Relaxed structures from a DFT study of Pt on Ga's site in GaP (F-43m)

They can include metastable forms and reference structures, such as a clean host or a free molecule. Learned potentials proposed many of the starting structures, and made any amorphous part.

A periodic cell (Ga127P128Pt, charge -1), relaxed in HSE06:
256
Lattice="-10.9302 10.9302 10.9302 10.9302 -10.9302 10.9302 10.9302 10.9302 -10.9302" pbc="T T T"
P 12.118 9.518 -9.517
Ga 8.31 10.965 -8.223
Ga 10.929 8.119 -8.119
P 6.844 6.83 -6.83
P 12.305 6.773 -6.773
P 9.573 9.548 -6.805
P 6.873 12.295 -6.844
Ga 5.468 5.469 -5.469
Ga 8.2 8.196 -5.452
Ga 13.661 8.187 -5.453
Ga 5.493 10.937 -5.479
Ga 10.929 5.427 -5.427
P 6.817 4.093 -4.093
P 12.305 4.07 -4.07
P 9.561 6.817 -4.085
P 15.033 6.824 -4.089
P 6.834 9.565 -4.091
P 12.296 9.558 -4.087
P 4.112 12.293 -4.108
Ga 5.432 2.731 -2.731
Ga 10.929 2.714 -2.714
Ga 16.454 2.71 -2.71
Ga 13.679 5.447 -2.721
Ga 8.187 5.455 -2.725
Ga 5.464 8.201 -2.732
Ga 10.933 8.186 -2.726
Ga 8.201 10.931 -2.727
Ga 5.465 13.662 -2.73
P 6.795 1.36 -1.36
P 12.308 1.357 -1.357
P 17.851 1.352 -1.352
P 4.056 4.086 -1.365
P 9.554 4.086 -1.36
P 15.06 4.082 -1.362
P 6.817 6.822 -1.363
P 12.302 6.816 -1.362
P 4.097 9.567 -1.367
P 9.564 9.557 -1.363
P 6.832 12.297 -1.363
P 4.095 15.021 -1.365
Pt -0.001 0 0
Ga 5.4 0 0
Ga 10.93 0 0
Ga 16.46 0 0
Ga 2.619 2.707 -0.035
Ga 8.173 2.722 -0.002
Ga 13.686 2.722 0.002
Ga -0.001 5.478 0
Ga 5.437 5.451 -0.007
Ga 10.93 5.45 0
Ga 2.728 8.203 -0.001
Ga 8.192 8.188 -0.002
Ga 13.667 8.188 0.002
Ga -0.001 10.93 0
Ga 5.465 10.93 0
Ga 2.728 13.657 0.001
Ga -0.001 16.383 0
Ga 5.436 16.41 0.007
Ga 2.619 19.153 0.035
P 6.795 -1.36 1.36
P 12.308 -1.357 1.357
P 17.851 -1.352 1.352
P -1.189 1.413 1.413
P 4.008 1.352 1.352
P 9.551 1.357 1.357
P 15.065 1.36 1.36
P 1.356 4.125 1.383
P 6.799 4.082 1.362
P 12.306 4.086 1.36
P -1.367 6.843 1.372
P 4.095 6.839 1.365
P 9.557 6.816 1.362
P 1.365 9.568 1.373
P 6.832 9.563 1.363
P 12.295 9.557 1.363
P -1.366 12.293 1.373
P 4.097 12.293 1.367
P 1.365 15.017 1.372
P 6.817 15.039 1.363
P -1.357 17.735 1.383
P 4.056 17.775 1.365
Ga 5.432 -2.731 2.731
Ga 10.929 -2.714 2.714
Ga 16.454 -2.71 2.71
Ga 2.619 -0.035 2.707
Ga 8.173 -0.002 2.722
Ga 13.686 0.002 2.722
Ga 5.405 2.71 2.71
Ga 10.931 2.714 2.714
Ga 16.428 2.731 2.731
Ga 8.18 5.447 2.721
Ga -2.732 5.477 2.743
Ga 2.729 5.478 2.734
Ga 13.672 5.455 2.725
Ga -0.004 8.205 2.744
Ga 5.465 8.198 2.729
Ga 10.926 8.186 2.726
Ga -2.738 10.932 2.743
Ga 2.737 10.929 2.743
Ga 8.201 10.93 2.727
Ga 0.003 13.656 2.744
Ga 5.464 13.66 2.732
Ga -2.73 16.382 2.734
Ga 2.731 16.383 2.743
Ga 0 2.811 2.811
P 6.817 -4.093 4.093
P 12.305 -4.07 4.07
P 4.056 -1.364 4.086
P 9.554 -1.36 4.085
P 15.06 -1.362 4.082
P 1.356 1.383 4.126
P 6.799 1.362 4.082
P 12.306 1.36 4.085
P 4.086 4.101 4.101
P 9.555 4.07 4.07
P 15.043 4.093 4.093
P -4.104 6.841 4.106
P 1.368 6.846 4.113
P 6.826 6.824 4.089
P 12.298 6.817 4.085
P -1.373 9.569 4.114
P 4.112 9.567 4.108
P 9.564 9.558 4.087
P 1.372 12.292 4.114
P 6.834 12.296 4.091
P -1.369 15.015 4.113
P 4.103 15.019 4.106
P -1.376 4.157 4.157
Ga 10.929 -5.427 5.427
Ga 13.679 -2.721 5.447
Ga 8.18 2.721 5.447
Ga 10.93 5.427 5.427
Ga 5.468 -5.469 5.469
Ga 8.187 -2.725 5.455
Ga -0.001 0 5.478
Ga 5.437 -0.007 5.451
Ga 10.93 0 5.45
Ga -2.732 2.743 5.477
Ga 2.729 2.734 5.478
Ga 13.672 2.726 5.455
Ga -5.469 5.469 5.469
Ga 0 5.503 5.503
Ga 5.462 5.461 5.461
Ga -2.75 8.21 5.483
Ga 2.742 8.205 5.475
Ga 8.198 8.187 5.453
Ga 13.659 8.196 5.452
Ga -0.001 10.93 5.48
Ga 5.493 10.924 5.479
Ga -2.743 13.656 5.475
Ga 2.749 13.651 5.483
P 6.844 -6.83 6.83
P 12.305 -6.773 6.773
P 9.561 -4.085 6.817
P 15.033 -4.089 6.824
P 6.817 -1.363 6.822
P 12.302 -1.362 6.816
P -1.367 1.372 6.843
P 4.095 1.365 6.839
P 9.557 1.362 6.816
P -4.104 4.106 6.841
P 1.368 4.113 6.846
P 6.826 4.089 6.824
P 12.298 4.085 6.817
P 4.113 6.837 6.837
P 9.554 6.773 6.773
P 15.016 6.83 6.83
P 12.286 9.548 6.805
P -4.131 9.568 6.848
P 1.375 9.57 6.845
P 6.873 9.566 6.844
P -1.376 12.29 6.845
P 4.13 12.292 6.848
P -1.376 6.86 6.86
Ga 10.929 -8.119 8.119
Ga 10.931 8.119 8.119
Ga 8.2 -5.452 8.196
Ga 13.661 -5.453 8.187
Ga 5.464 -2.732 8.201
Ga 10.933 -2.726 8.186
Ga 2.728 -0.001 8.203
Ga 8.192 -0.002 8.188
Ga 13.667 0.002 8.188
Ga -0.004 2.744 8.205
Ga 5.465 2.73 8.198
Ga 10.926 2.726 8.186
Ga -2.75 5.483 8.21
Ga 2.742 5.475 8.205
Ga 8.198 5.453 8.187
Ga 13.659 5.452 8.196
Ga -5.525 8.22 8.22
Ga 0 8.216 8.216
Ga 5.497 8.199 8.199
Ga -2.757 10.932 8.208
Ga 2.756 10.928 8.208
Ga 8.31 10.895 8.223
P 12.118 -9.517 9.517
P 9.573 -6.805 9.548
P 12.286 6.805 9.548
P 9.742 9.517 9.517
P 6.834 -4.091 9.565
P 12.296 -4.087 9.558
P 4.097 -1.367 9.567
P 9.564 -1.363 9.557
P 1.365 1.374 9.568
P 6.832 1.363 9.563
P 12.295 1.363 9.557
P -1.373 4.114 9.569
P 4.112 4.108 9.567
P 9.564 4.087 9.558
P -4.131 6.848 9.568
P 1.375 6.845 9.57
P 6.873 6.844 9.566
P -6.922 9.578 9.578
P -1.379 9.573 9.573
P 4.134 9.57 9.57
Ga 5.493 -5.479 10.937
Ga 8.201 -2.727 10.931
Ga -0.001 0 10.93
Ga 5.465 0 10.93
Ga -2.738 2.743 10.932
Ga 2.737 2.743 10.929
Ga 8.201 2.727 10.93
Ga -0.001 5.48 10.93
Ga 5.493 5.479 10.924
Ga -2.757 8.208 10.932
Ga 2.756 8.208 10.928
Ga 8.31 8.223 10.895
Ga 8.31 -8.223 10.965
P 6.873 -6.844 12.295
P 4.112 -4.108 12.293
P 6.832 -1.363 12.297
P -1.366 1.374 12.293
P 4.097 1.367 12.293
P 1.372 4.114 12.292
P 6.834 4.091 12.295
P -1.376 6.845 12.29
P 4.13 6.848 12.292
Ga 5.465 -2.729 13.662
Ga 2.728 0.001 13.657
Ga 0.003 2.744 13.656
Ga 5.464 2.732 13.66
Ga -2.743 5.475 13.656
Ga 2.749 5.483 13.651
P 4.095 -1.365 15.021
P 1.365 1.372 15.017
P 6.817 1.363 15.039
P -1.369 4.113 15.015
P 4.103 4.106 15.019
Ga -0.001 0 16.382
Ga 5.437 0.007 16.41
Ga -2.73 2.734 16.382
Ga 2.731 2.743 16.383
P -1.357 1.383 17.735
P 4.056 1.365 17.774
Ga 2.619 0.035 19.153

A periodic cell (Ga127P128Pt, net moment 3 μB), relaxed in DD-r2SCAN (10.7% exact exchange):
256
Lattice="-10.888 10.888 10.888 10.888 -10.888 10.888 10.888 10.888 -10.888" pbc="T T T"
Ga 10.888 8.171 -8.17
Ga 8.17 10.889 -8.17
P 6.805 6.806 -6.805
P 12.25 6.805 -6.805
P 9.528 9.528 -6.807
P 6.805 12.251 -6.805
Ga 5.444 5.445 -5.444
Ga 10.887 5.444 -5.444
Ga 8.167 8.167 -5.446
Ga 5.444 10.887 -5.444
P 6.805 4.083 -4.083
P 12.249 4.083 -4.083
P 4.083 6.805 -4.083
P 9.526 6.806 -4.083
P 6.805 9.527 -4.083
P 4.083 12.249 -4.083
Ga 5.444 2.722 -2.722
Ga 10.887 2.722 -2.722
Ga 16.333 2.721 -2.721
Ga 2.722 5.444 -2.722
Ga 8.166 5.444 -2.722
Ga 13.61 5.444 -2.722
Ga 5.444 8.166 -2.722
Ga 10.888 8.166 -2.722
Ga 2.721 10.888 -2.722
Ga 8.166 10.888 -2.722
Ga 5.443 13.61 -2.722
Ga 2.72 16.334 -2.721
P 6.804 1.361 -1.361
P 12.249 1.361 -1.361
P 17.695 1.36 -1.36
P 4.082 4.083 -1.362
P 9.526 4.083 -1.361
P 14.971 4.082 -1.361
P 1.36 6.805 -1.361
P 6.804 6.805 -1.361
P 12.249 6.805 -1.361
P 4.083 9.527 -1.361
P 9.526 9.527 -1.361
P 1.36 12.249 -1.361
P 6.804 12.249 -1.361
P 4.082 14.972 -1.361
P 1.359 17.695 -1.36
P 1.349 1.35 -1.349
Pt -0.001 0 0
Ga 5.442 0 0
Ga 10.887 0 0
Ga 16.333 0 0
Ga 2.717 2.717 0
Ga 8.165 2.722 0
Ga 13.61 2.722 0.001
Ga -0.001 5.442 0
Ga 5.443 5.444 0.001
Ga 10.887 5.444 0
Ga 2.721 8.166 0
Ga 8.165 8.166 0.001
Ga -0.001 10.888 0
Ga 5.443 10.888 0
Ga 2.721 13.61 0.001
Ga -0.001 16.334 0
P 1.349 -1.35 1.35
P -1.35 1.35 1.35
P 6.804 -1.361 1.361
P 12.249 -1.361 1.361
P 17.695 -1.36 1.36
P 4.08 1.36 1.36
P 9.526 1.361 1.361
P 14.971 1.361 1.361
P 1.359 4.081 1.36
P 6.804 4.082 1.361
P 12.248 4.083 1.361
P -1.362 6.805 1.361
P 4.082 6.804 1.361
P 9.526 6.805 1.361
P 1.36 9.527 1.361
P 6.804 9.527 1.361
P -1.362 12.249 1.361
P 4.083 12.249 1.361
P 1.36 14.971 1.361
P -1.36 17.695 1.36
Ga 5.444 -2.722 2.723
Ga 10.887 -2.722 2.722
Ga 16.333 -2.721 2.721
Ga 2.717 -0.001 2.718
Ga 8.165 0 2.722
Ga 13.61 0 2.722
Ga -0.001 2.717 2.718
Ga 5.442 2.721 2.721
Ga 10.888 2.722 2.722
Ga 16.331 2.722 2.723
Ga -2.723 5.444 2.723
Ga 2.72 5.442 2.721
Ga 8.165 5.444 2.722
Ga 13.609 5.444 2.723
Ga -0.001 8.166 2.722
Ga 5.443 8.166 2.722
Ga 10.887 8.166 2.723
Ga -2.723 10.888 2.722
Ga 2.721 10.888 2.722
Ga 8.166 10.888 2.723
Ga 0 13.61 2.722
Ga 5.444 13.61 2.723
Ga -2.721 16.334 2.721
Ga 2.722 16.332 2.723
P 6.805 -4.083 4.084
P 12.249 -4.083 4.083
P 4.082 -1.363 4.083
P 9.526 -1.361 4.083
P 14.971 -1.361 4.083
P 1.359 1.36 4.081
P 6.804 1.361 4.083
P 12.248 1.361 4.083
P -1.363 4.083 4.083
P 4.082 4.082 4.083
P 9.526 4.083 4.083
P 14.97 4.083 4.084
P -4.084 6.805 4.084
P 1.36 6.804 4.083
P 6.804 6.805 4.083
P 12.248 6.806 4.084
P -1.362 9.527 4.083
P 4.083 9.527 4.083
P 9.526 9.527 4.084
P -4.084 12.249 4.083
P 1.361 12.249 4.083
P 6.805 12.249 4.084
P -1.362 14.972 4.083
P 4.083 14.971 4.084
Ga 5.444 -5.445 5.445
Ga 10.887 -5.444 5.445
Ga 2.722 -2.722 5.444
Ga 8.166 -2.722 5.445
Ga 13.61 -2.722 5.444
Ga -0.001 0 5.443
Ga 5.443 0.001 5.444
Ga 10.887 0 5.444
Ga -2.723 2.722 5.444
Ga 2.72 2.721 5.442
Ga 8.165 2.722 5.444
Ga 13.609 2.722 5.445
Ga -5.445 5.445 5.445
Ga 0 5.444 5.444
Ga 5.443 5.443 5.444
Ga 10.888 5.444 5.445
Ga -2.723 8.166 5.445
Ga 2.721 8.166 5.444
Ga 8.165 8.166 5.444
Ga -5.445 10.887 5.445
Ga -0.001 10.888 5.444
Ga 5.444 10.889 5.445
Ga -2.722 13.61 5.444
Ga 2.722 13.61 5.445
P 6.805 -6.806 6.806
P 12.25 -6.805 6.806
P 4.083 -4.083 6.806
P 9.526 -4.084 6.806
P 1.36 -1.361 6.805
P 6.804 -1.361 6.805
P 12.249 -1.361 6.805
P -1.362 1.361 6.805
P 4.082 1.361 6.805
P 9.526 1.361 6.805
P -4.084 4.083 6.806
P 1.36 4.082 6.805
P 6.804 4.083 6.805
P 12.248 4.084 6.806
P -6.806 6.806 6.806
P -1.362 6.805 6.805
P 4.082 6.805 6.805
P 9.525 6.805 6.806
P -4.084 9.527 6.806
P 1.36 9.527 6.805
P 6.805 9.525 6.806
P -1.362 12.249 6.805
P 4.083 12.249 6.806
P -6.806 12.251 6.806
Ga 10.888 -8.171 8.171
Ga 8.167 -5.446 8.167
Ga 5.444 -2.722 8.166
Ga 10.888 -2.722 8.166
Ga 2.721 0 8.166
Ga 8.165 0 8.166
Ga -0.001 2.722 8.166
Ga 5.443 2.722 8.166
Ga 10.887 2.722 8.166
Ga -2.723 5.444 8.166
Ga 2.721 5.444 8.166
Ga 8.165 5.444 8.166
Ga -5.446 8.167 8.167
Ga 0 8.166 8.166
Ga 5.443 8.166 8.166
Ga 10.887 8.171 8.171
Ga -8.171 10.889 8.171
Ga -2.723 10.888 8.166
Ga 2.722 10.888 8.166
Ga 8.17 10.887 8.171
P 9.528 -6.807 9.528
P 6.805 -4.084 9.527
P 4.083 -1.361 9.527
P 9.526 -1.361 9.527
P 1.36 1.361 9.527
P 6.804 1.361 9.527
P -1.362 4.083 9.527
P 4.083 4.083 9.527
P 9.526 4.083 9.527
P -4.084 6.806 9.527
P 1.36 6.805 9.527
P 6.805 6.805 9.526
P -6.808 9.528 9.528
P -1.362 9.527 9.527
P 4.083 9.527 9.527
P 9.538 9.538 9.539
Ga 8.17 -8.171 10.889
Ga 5.444 -5.444 10.888
Ga 2.721 -2.722 10.888
Ga 8.166 -2.722 10.889
Ga -0.001 0 10.888
Ga 5.443 0 10.888
Ga -2.723 2.722 10.888
Ga 2.721 2.722 10.889
Ga 8.166 2.722 10.888
Ga -5.445 5.444 10.888
Ga -0.001 5.444 10.888
Ga 5.444 5.444 10.889
Ga -8.171 8.171 10.889
Ga -2.723 8.166 10.889
Ga 2.722 8.166 10.888
Ga 8.17 8.171 10.888
P 4.083 -4.083 12.25
P 1.36 -1.361 12.25
P 6.804 -1.361 12.249
P -1.362 1.361 12.25
P 4.083 1.361 12.249
P -4.084 4.083 12.25
P 1.361 4.083 12.249
P 6.805 4.084 12.249
P -1.362 6.805 12.249
P 4.083 6.806 12.249
P 6.805 -6.805 12.251
P -6.806 6.805 12.251
Ga 5.443 -2.722 13.611
Ga 2.721 0 13.611
Ga 0 2.722 13.611
Ga 5.444 2.722 13.61
Ga -2.722 5.444 13.611
Ga 2.722 5.444 13.61
P 4.082 -1.361 14.972
P 1.36 1.361 14.972
P -1.362 4.082 14.972
P 4.083 4.083 14.971
Ga 2.72 -2.721 16.334
Ga -0.001 0 16.334
Ga -2.721 2.721 16.334
Ga 2.722 2.722 16.332
P 1.359 -1.36 17.696
P -1.36 1.36 17.696

A periodic cell (Ga127P128Pt, charge -1), relaxed in DD-r2SCAN (10.7% exact exchange):
256
Lattice="-10.888 10.888 10.888 10.888 -10.888 10.888 10.888 10.888 -10.888" pbc="T T T"
P 12.078 9.481 -9.481
Ga 8.275 10.922 -8.189
Ga 10.889 8.089 -8.089
P 6.817 6.803 -6.803
P 9.537 9.511 -6.779
P 6.845 12.248 -6.817
P 12.257 6.747 -6.747
Ga 5.471 10.895 -5.457
Ga 5.447 5.448 -5.448
Ga 10.887 5.406 -5.406
Ga 8.169 8.164 -5.431
Ga 13.609 8.155 -5.432
P 6.791 4.077 -4.077
P 12.257 4.055 -4.054
P 9.524 6.791 -4.069
P 14.975 6.798 -4.073
P 6.808 9.528 -4.075
P 12.248 9.521 -4.071
P 4.095 12.246 -4.092
Ga 5.412 2.721 -2.721
Ga 10.887 2.704 -2.703
Ga 16.389 2.7 -2.7
Ga 8.156 5.434 -2.715
Ga 13.626 5.426 -2.71
Ga 5.443 8.169 -2.721
Ga 10.891 8.155 -2.715
Ga 8.169 10.889 -2.716
Ga 5.443 13.61 -2.719
P 6.769 1.355 -1.355
P 12.26 1.352 -1.352
P 4.042 4.071 -1.36
P 9.517 4.07 -1.355
P 15.002 4.067 -1.357
P 6.792 6.796 -1.358
P 12.255 6.79 -1.356
P 4.081 9.53 -1.362
P 9.527 9.52 -1.357
P 6.806 12.25 -1.357
P 4.079 14.964 -1.36
P 17.781 1.347 -1.347
Pt -0.001 0 0
Ga 5.38 0 0
Ga 10.887 0 0
Ga 16.395 0 0
Ga 2.612 2.699 -0.034
Ga 8.142 2.711 -0.002
Ga 13.633 2.711 0.002
Ga 5.416 5.431 -0.006
Ga 10.887 5.429 0
Ga -0.001 5.456 0
Ga 2.717 8.171 0
Ga 8.161 8.156 -0.001
Ga 13.614 8.156 0.002
Ga -0.001 10.888 0
Ga 5.443 10.888 0
Ga 2.717 13.605 0.001
Ga -0.001 16.32 0
Ga 5.416 16.346 0.007
Ga 2.612 19.077 0.034
P 17.781 -1.347 1.347
P 3.994 1.347 1.347
P 6.769 -1.355 1.356
P 12.26 -1.352 1.352
P -1.191 1.407 1.407
P 9.514 1.352 1.352
P 15.006 1.355 1.356
P 1.35 4.108 1.378
P 6.773 4.067 1.357
P 12.258 4.07 1.355
P -1.361 6.816 1.367
P 4.079 6.812 1.36
P 9.52 6.79 1.357
P 1.36 9.531 1.368
P 6.806 9.526 1.358
P 12.248 9.52 1.358
P -1.361 12.245 1.368
P 4.081 12.246 1.362
P 1.36 14.96 1.367
P 6.792 14.98 1.358
P -1.351 17.668 1.378
P 4.042 17.705 1.36
Ga 5.412 -2.721 2.721
Ga 10.887 -2.704 2.704
Ga 16.389 -2.7 2.7
Ga 2.612 -0.034 2.699
Ga 8.142 -0.002 2.712
Ga 13.633 0.002 2.712
Ga 5.385 2.7 2.7
Ga 10.888 2.704 2.704
Ga 16.363 2.721 2.721
Ga 8.149 5.426 2.71
Ga 13.619 5.434 2.715
Ga -2.722 5.456 2.733
Ga 2.718 5.457 2.724
Ga -0.004 8.173 2.734
Ga 5.443 8.166 2.719
Ga 10.884 8.155 2.716
Ga -2.727 10.89 2.732
Ga 2.726 10.886 2.732
Ga 8.169 10.887 2.717
Ga 0.003 13.603 2.734
Ga 5.443 13.607 2.722
Ga -2.719 16.319 2.724
Ga 2.721 16.32 2.733
Ga -0.003 2.799 2.799
P 6.791 -4.077 4.077
P 12.257 -4.055 4.055
P 4.042 -1.36 4.071
P 9.517 -1.355 4.07
P 15.002 -1.357 4.067
P 1.35 1.377 4.109
P 6.773 1.357 4.067
P 12.258 1.355 4.07
P -1.371 4.141 4.141
P 4.07 4.085 4.085
P 9.518 4.055 4.055
P 14.984 4.077 4.078
P -4.089 6.815 4.09
P 1.363 6.819 4.097
P 6.799 6.798 4.073
P 12.251 6.791 4.069
P -1.368 9.531 4.098
P 4.095 9.53 4.092
P 9.527 9.521 4.072
P 1.367 12.245 4.098
P 6.808 12.248 4.076
P -1.364 14.957 4.097
P 4.087 14.961 4.09
Ga 5.447 -5.448 5.449
Ga 10.887 -5.406 5.406
Ga 8.156 -2.715 5.435
Ga 13.626 -2.71 5.426
Ga 5.416 -0.007 5.431
Ga 10.887 0 5.43
Ga 8.149 2.71 5.426
Ga 13.619 2.715 5.435
Ga -5.448 5.448 5.449
Ga 5.44 5.44 5.44
Ga 10.887 5.406 5.406
Ga 8.166 8.155 5.432
Ga 13.606 8.164 5.432
Ga -0.001 0 5.456
Ga -2.722 2.733 5.456
Ga 2.718 2.724 5.457
Ga -0.001 5.482 5.482
Ga -2.739 8.178 5.462
Ga 2.731 8.173 5.454
Ga -0.001 10.888 5.459
Ga 5.471 10.881 5.458
Ga -2.732 13.603 5.454
Ga 2.738 13.598 5.462
P 12.257 -6.747 6.747
P 9.517 6.747 6.747
P 6.817 -6.803 6.804
P 9.524 -4.069 6.791
P 14.975 -4.073 6.798
P 6.791 -1.358 6.796
P 12.255 -1.357 6.79
P -1.361 1.367 6.817
P 4.079 1.36 6.813
P 9.52 1.357 6.79
P -4.089 4.09 6.815
P 1.363 4.097 6.819
P 6.799 4.073 6.798
P 12.251 4.069 6.791
P -1.37 6.833 6.834
P 4.096 6.811 6.811
P 14.958 6.803 6.804
P -4.115 9.531 6.822
P 1.37 9.533 6.818
P 6.845 9.528 6.817
P 12.238 9.511 6.78
P -1.371 12.243 6.818
P 4.114 12.245 6.822
Ga 10.889 -8.089 8.09
Ga 10.885 8.089 8.09
Ga 8.169 -5.431 8.164
Ga 13.609 -5.432 8.155
Ga 5.443 -2.722 8.169
Ga 10.891 -2.715 8.155
Ga 2.717 -0.001 8.172
Ga 8.161 -0.002 8.157
Ga 13.614 0.002 8.157
Ga -0.004 2.733 8.173
Ga 5.443 2.719 8.167
Ga 10.884 2.715 8.155
Ga 8.166 5.432 8.155
Ga 13.606 5.431 8.164
Ga -2.739 5.462 8.178
Ga 2.731 5.454 8.173
Ga -5.503 8.188 8.188
Ga 0 8.184 8.185
Ga 5.475 8.167 8.167
Ga -2.746 10.89 8.177
Ga 2.745 10.886 8.177
Ga 8.275 10.854 8.19
P 12.078 -9.481 9.481
P 9.537 -6.78 9.511
P 6.808 -4.076 9.528
P 12.248 -4.072 9.521
P 4.081 -1.362 9.531
P 9.527 -1.357 9.52
P 1.36 1.368 9.531
P 6.806 1.358 9.526
P 12.248 1.357 9.52
P -1.368 4.098 9.532
P 4.095 4.092 9.53
P 9.527 4.072 9.521
P -4.115 6.821 9.531
P 1.37 6.818 9.533
P 6.845 6.817 9.528
P 12.238 6.78 9.511
P -6.894 9.541 9.541
P -1.374 9.536 9.536
P 4.118 9.533 9.533
P 9.697 9.481 9.481
Ga 8.275 -8.189 10.922
Ga 5.471 -5.457 10.895
Ga 8.169 -2.717 10.889
Ga -0.001 0 10.888
Ga 5.443 0 10.888
Ga -2.727 2.732 10.89
Ga 2.726 2.732 10.887
Ga 8.169 2.717 10.888
Ga -0.001 5.459 10.888
Ga 5.471 5.457 10.882
Ga -2.746 8.177 10.89
Ga 2.745 8.177 10.886
Ga 8.275 8.189 10.854
P 6.845 -6.817 12.248
P 4.095 -4.092 12.246
P -1.361 1.368 12.246
P 4.081 1.362 12.246
P 1.367 4.098 12.245
P 6.808 4.076 12.248
P -1.371 6.818 12.243
P 4.114 6.821 12.245
P 6.806 -1.358 12.25
Ga 5.443 -2.719 13.61
Ga 2.717 0.001 13.605
Ga 0.003 2.733 13.604
Ga 5.443 2.722 13.607
Ga -2.732 5.454 13.603
Ga 2.738 5.462 13.598
P 4.079 -1.36 14.964
P 1.36 1.367 14.96
P 6.792 1.358 14.98
P -1.364 4.097 14.957
P 4.087 4.09 14.961
Ga -0.001 0 16.32
Ga 5.416 0.007 16.346
Ga -2.719 2.724 16.32
Ga 2.721 2.733 16.32
P -1.351 1.377 17.668
P 4.042 1.36 17.705
Ga 2.612 0.034 19.078
